DFT results

## SrSc2IrO6 [Pnma]
DFT (r2SCAN) results
crystallographic density D_x: 6.19 g cm⁻³
energy above the lowest-energy combination of other phases: 116 meV per atom
E_coh per atom: 6.16 eV per atom

## Na3Mn3Si2O10 [Pm]
r²SCAN+U results
crystallographic density D_x: 3.22 g cm⁻³
energy above the lowest-energy combination of other phases: 138 meV per atom

## orthorhombic BiPtAlSe₄ [Pnma]
r²SCAN+rVV10 results
crystallographic density D_x: 6.90 g cm⁻³
energy above the lowest-energy combination of other phases: 51 meV per atom
E_coh per atom: 3.91 eV per atom

## orthorhombic HfTe₄ [Ibam]
rev-vdW-DF2 results
crystallographic density D_x: 6.91 g cm⁻³
energy above the lowest-energy combination of other phases: 98 meV per atom
electronic density of states at the Fermi level N(E_F): 0.12 per eV per atom